First-principles data

| crystal | space group | functional | electron mean free path λ at 300 K (r2SCAN) [nm] |
|---|---|---|---|
| Ca2CuGe2 | C2/m | phonons alone in r2SCAN, at 300 K | 8.6 |